- AlF adlayer on the Rh(100) surface, lateral cell area: 1.16 nm²: rev-vdW-DF2 (remark: not checked against measurements; lies above a mixture of thinner and denser layers in rev-vdW-DF2) average adsorption energy per adsorbate at a coverage of 5.2 nm⁻² (negative if bound) -3.83 eV